Formula; Space group; Method; Remark; Heat of formation [eV atom⁻¹]
Zr2SiP3; P-4m2; MACE-MPA-0 (machine-learned potential); -; -0.9
Sr2NiCuP2; P-6m2, no. 187; PBEsol; -; -0.9
InSeS2; P1; optB86b-vdW; doubtful: it includes the strain energy of another functional's geometry; -0.3
Os4Si3Ge; R3, no. 146; HSE06; -; -0.4